Computed values

With PBEsol+U+V (U and V by linear response), we obtain for Mg30FeVO32 (P4/mmm) (element: Fe) an E_g (PBEsol+U+V) of 3.44 eV.